Q: What does DFT-r2SCAN give for GaAlN2 [Cm] (+1.5% biaxial strain in the (100) plane)?
A: The longest distance from Al to its first shell of neighbours is 1.919 Å and the strain normal to the (100) plane is -0.749 %.